compound	system	theory	remark	XPS chemical shift of C 1s vs. C bonded to 4 H in CH4(g) (adsorbate-free surface work function added) [eV]
bare (110)-oriented tungsten surface	C atom (in CH2; bonded to 2 H, and to 3 W of the surface) of the adsorbed product of the step Me* → CH2* + H* (earlier: Me is adsorbed alone), at a coverage of 0.88/nm²	RPBE ΔSCF on r2SCAN+rVV10 geometries	not checked against measurements; the product may have lower forms	-2.51